Crystal; Symmetry; Case; Theory; Remark; Result; experiment
tetragonal K2MnV2O7; No. 113; -; r2SCAN+U and HSE06; -; "11 component of the elastic stiffness tensor in Voigt notation 73.5 GPa; 12 component of the elastic stiffness tensor in Voigt notation 39.6 GPa; 13 component of the elastic stiffness tensor in Voigt notation 26.1 GPa; 33 component of the elastic stiffness tensor in Voigt notation 42.5 GPa; 44 component of the elastic stiffness tensor in Voigt notation 15.1 GPa; 66 component of the elastic stiffness tensor in Voigt notation 22.2 GPa"; -
hexagonal YInO3; No. 185; O 1s level; HSE06; -; BE relative to the VBM 526.37 eV; -
tetragonal Pd5Au2In; No. 139; -; r2SCAN; -; "temperature coefficient of resistivity at 300 K 0.35 % per K; ρ(77 K) 1.6 μΩ·cm; ρ_wire (8 nm, 300 K, best of three axes) 31 μΩ·cm; current-weighted electron mean free path at 300 K 27 nm; Drude relaxation time at 300 K 32 fs; electronic thermal conductivity from the Wiedemann–Franz law at 300 K 88 W/m·K"; -
orthorhombic K2PbCu(NO2)6; No. 69; -; HSE06; -; "electronic contribution to the dielectric constant 2.90; RI 1.70; birefringence 0.097; sub-gap reflectivity R 0.068; electronic dipole polarizability 27.9 Å³ per formula unit"; K2PbCu(NO2)6 (Fm-3): refractive index = 1.8 (at 589 nm)
pyrochlore Tm2Ti2O7; -; -; r2SCAN; -; "rms vibrational amplitude of thulium along a single axis at T = 0 K 0.040 Å; rms vibrational amplitude of titanium along a single axis at T = 0 K 0.045 Å; rms vibrational amplitude of oxygen along a single axis at T = 0 K 0.056 Å"; -
monoclinic CuSn2As3; No. 9; hole carriers; r2SCAN with spin–orbit coupling; The undoped crystal's own electrons and holes change the coefficient by 10 μV/K or more up to 10¹⁹ per cm³ at 300 K, up to 10²⁰ at 600 K and up to 10²⁰ at 900 K, and the second set's often at heavier doping and lower temperature too. Those values, of which some even have their sign reversed, hang on the overlap, and on giving electrons and holes the same relaxation time. r2SCAN can close a real gap; "S at carrier concentration 1e+18 cm⁻³ and T = 900 K -65 uV/K; S at carrier concentration 1e+19 cm⁻³ and T = 900 K -55 uV/K; S at carrier concentration 1e+20 cm⁻³ and T = 900 K 49 uV/K; S at carrier concentration 1e+21 cm⁻³ and T = 900 K 88 uV/K"; -
orthorhombic LiBF4·H2O; No. 52; -; r2SCAN; has imaginary modes; "most negative vibrational frequency of the lattice -22 1/cm; upper limit of the phonon spectrum 3773 1/cm; ωLO,max at Γ 3773 1/cm"; -
orthorhombic Sr2WO5; No. 63; -; r2SCAN; has imaginary modes; "electronic contribution to the dielectric constant 3.72; RI 1.93; birefringence 0.156; sub-gap reflectivity R 0.100; electronic dipole polarizability 15.2 Å³ per formula unit; maximum polar-mode LO frequency ωLO 842 1/cm"; -